First-principles data

When a top Al atom (originally bonded to 3 O) carrying 1 OCH3 (the surface has 1 H on its O atoms) on bare amorphous Al2O3 (1.11 nm² cell) is calculated with r²SCAN+rVV10 (remark: one patch of a glass that a learned potential made), the outward displacement of the Al atom is -0.90 Å and the number of the Al atom's remaining bonds to the surface is 4.